crystal & system & method & net spin on the atom (in its Voronoi cell) [electrons] \\
\hline
monoclinic hafnium oxide & $\mathrm{C_{O}}$–$\mathrm{Y_{Hf}}$ pair, charge +2, spin 1/2, on the O site with 3 Hf at a mean 2.08 Å, about C1 symmetry, nucleus: Hf with 6 O at 2.06 to 2.22 Å and 1 C at 2.30 Å, 2.3 Å from the atom with the most spin & PBEsol on HSE06 geometries & 0.098 \\
4H-silicon carbide & $\mathrm{Sc_{Si}}$–$\mathrm{O_{i}}$ pair, 4H polytype, charge 0, spin 1/2, on the quasi-cubic site of Si, about Cs symmetry, nucleus: Si with 4 C at 1.84 to 1.93 Å, 4.8 Å from the atom with the most spin & DD-PBE0 on HSE06 geometries & 0.008 \\